Task: estimate the r2SCAN+rVV10 result for iridium (111) surface, bare before adsorption, with 15.7 × 10¹⁴ Br atoms/cm² adsorbed (0.76 nm² supercell) (remark: a rebuilt layer, which a real surface needn't reach; from a provisional projection).
Answer: initial mean ICOHP of intact Ir–Ir backbonds, surface Ir later bonded to 1 added Br -1.53 eV and final-state average ICOHP of the unbroken back bonds to Ir of surface Ir atoms having 1 added Br neighbours -1.55 eV